Calculated properties

When an O atom (bonded to 1 In and 3 Zn at 1.94 to 2.11 Å) in amorphous InGaZnO4 (cooled at 3 K/ps) (defect-free, quenched sample 7) is calculated with HSE06 on r2SCAN geometries (remark: such values missed their lab check; a learned potential made the glass), the quadrupole coupling C_Q of ¹⁷O is -1.89 MHz.